Calculated properties

At the GGA-PBEsol level, La(Y) in H3O3Y [P63, No. 173] (1 out of 4) shows an a-axis length of 6.252 Å, a length of lattice vector c of 3.578 Å, an avg. dopant–NN distance (12 neighbors) of 2.568 Å and a volume change per atom of 4.184 %.